First-principles data

Q: What does r²SCAN+rVV10 give for a top Al atom (originally bonded to 5 F) carrying 1 py (py = pyridine) on amorphous-state AlF3 (1.39 nm² cell) (remark: one site of one small amorphous model)?
A: The Bader charge of the Al atom is 2.63 e, the total Bader charge of the ligands is 0.08 e, the outward displacement of the Al atom is 0.25 Å, the length of the Al atom's shortest bond to the surface is 1.82 Å and the number of the Al atom's remaining bonds to the surface is 4.